Crystal & Case & Method & Result \\
\hline
the first intermediate in the aqueous cleavage of the Si-N bond of Si(OH)3-NHSiH3 (a cluster model of silicon nitride) by OH⁻ & 4 further explicit waters, etchant at 1 mol/L, associative path; at this point: adduct & B3LYP-D4/C-PCM & Si–N distance to the leaving group 1.760 Å \\
the gas-phase protolysis Si(CH3)(NH2)3 + NH3 → Si(NH2)4 + CH4 & - & ωB97X-D3(BJ) & r(Si–N) for the bond formed in the first product 1.72 Å; BO_Mayer(Si–N) of the new bond in product 1 1.18; Hirshfeld charge q(Si) in the first product 0.46 e; H–C internuclear separation for the new bond in the second-listed product 1.10 Å; H–C Mayer bond order in the second product (new bond) 1.00 \\
initial intermediate of water attack, assisted by H3PO4, on the Si-N bond in Si(OH)3-N(CH3)SiH3, a cluster model for SiCN, in aqueous solution & 3 further explicit waters, etchant at 1 mol/L, associative path; at this point: adduct & B3LYP-D4/C-PCM & Si–N distance to the leaving group 1.967 Å \\
second transition structure in the reaction where HF cleaves the Si–N bond of SiF3–N(SiH3)2 (a molecular model of silicon nitride) in water & 4 further explicit waters, etchant at 1 mol/L, associative path; at this point: H transfer & B3LYP-D4/C-PCM & Si–N distance to the leaving group 1.809 Å; magnitude of the unstable-mode frequency 837 cm⁻¹ \\
fourth transition state in the aqueous cleavage of the Si-N bond of Si(NH2)2(OH)-NHSiH3 (a cluster model of silicon nitride) by HF2⁻ & 1 further explicit water, etchant at 1 mol/L, associative path; at this point: Si-N breaks & B3LYP-D4/C-PCM & Si–N distance to the leaving group 2.373 Å; magnitude of the unstable-mode frequency 159 cm⁻¹ \\
second transition state in the aqueous cleavage of the Si-N bond of SiCl(OH)2-NHSiH3 (a cluster model of nitride with leftover Cl) by F⁻ & 3 further explicit waters, etchant at 1 mol/L, associative path; at this point: H transfer & B3LYP-D4/C-PCM & Si–N distance to the leaving group 1.900 Å; magnitude of the unstable-mode frequency 880 cm⁻¹ \\
fourth intermediate in the aqueous cleavage of the Si-N bond of Si(NH2)(OH)2-NHSiH3 (a cluster model of silicon nitride) by HF with H3PO4 & 3 further explicit waters, etchant at 1 mol/L, its parts already together, associative path; at this point: adduct & B3LYP-D4/C-PCM & Si–N distance to the leaving group 1.934 Å; new Si–F bond length 1.672 Å; angle between the newly formed bond and the leaving-group bond 86 deg \\
an intermediate of the gas-phase ligand exchange Ir(Me-amd)(CO)2 + SiH3N(CH3)2 → Ir(N(CH3)2)(CO)2 + SiH3N(C(CH3)(NCH3))(CH3) & singlet, with both the old and the new bonds; Me-amd: N,N'-dimethylacetamidinate & ωB97X-D3(BJ) & Si–N separation for the bond created by the reaction 1.86 Å; Mayer bond order (MBO) of the Si–N bond created during the reaction 0.76 \\
second transition state (TS2) for breaking the Si-N bond of the Si3N4 model cluster Si(OH)3-NH2 with HF2⁻(aq) & 2 further explicit waters, etchant at 1 mol/L, associative path; at this point: Si-N breaks & B3LYP-D4/C-PCM & Si–N distance to the leaving group 2.659 Å; magnitude of the unstable-mode frequency 93 cm⁻¹ \\
the reactant complex of the gas-phase reaction Ru(cyclo[CHCHCHCHN])(EtCp) + Si(OH)3(Si(OH)3) → Ru(Si(OH)3)(EtCp) + Si(OH)3(cyclo[NCHCHCHCH]) & singlet; second reactant: a molecular model of an oxygen vacancy, which is an Si-Si bond; surface modeled: silica & ωB97X-D3(BJ) & Si–N separation for the bond created by the reaction 3.61 Å; Mayer bond order (MBO) of the Si–N bond created during the reaction 0.00 \\
first intermediate on the reaction path for Si–N cleavage by H2F3⁻(aq) in SiCN modeled as the Si(CH3)(NH2)2-NHSiH3 cluster & 3 further explicit waters, etchant at 1 mol/L, associative path; at this point: adduct & B3LYP-D4/C-PCM & Si–N distance to the leaving group 1.755 Å; new Si–F bond length 1.742 Å; angle between the newly formed bond and the leaving-group bond 90 deg \\
second intermediate in the aqueous cleavage of the Si-N bond of Si(CH3)(NH2)2-NHSiH3 (a cluster model of SiCN) by HF with H3PO4 & 3 further explicit waters, etchant at 1 mol/L, its parts already together, associative path; at this point: adduct & B3LYP-D4/C-PCM & Si–N distance to the leaving group 1.819 Å; new Si–F bond length 1.703 Å; angle between the newly formed bond and the leaving-group bond 88 deg \\
first intermediate in the aqueous cleavage of the Si-N bond of SiF3-N(SiH3)2 (a cluster model of silicon nitride) by H2O2 (keeping its O-O bond) & 3 further explicit waters, etchant at 1 mol/L, associative path; at this point: adduct & B3LYP-D4/C-PCM & Si–N distance to the leaving group 1.730 Å; new Si–O bond length 1.722 Å; angle between the newly formed bond and the leaving-group bond 123 deg \\
the third transition state in the aqueous cleavage of the Si-N bond of Si(NH2)2(OH)-NHSiH3 (a cluster model of silicon nitride) by water & 4 further explicit waters, in pure water, associative path; at this point: H transfer & B3LYP-D4/C-PCM & Si–N distance to the leaving group 1.907 Å; magnitude of the unstable-mode frequency 891 cm⁻¹ \\
the second transition state in the aqueous cleavage of the Si-N bond of Si(OPO(OH)2)(OH)2-NHSiH3 (a cluster model of nitride in phosphoric acid) by HF2⁻ with NH4⁺ & 3 further explicit waters, etchant at 1 mol/L, its parts already together, associative path; at this point: Si-N breaks & B3LYP-D4/C-PCM & Si–N distance to the leaving group 2.522 Å; magnitude of the unstable-mode frequency 145 cm⁻¹ \\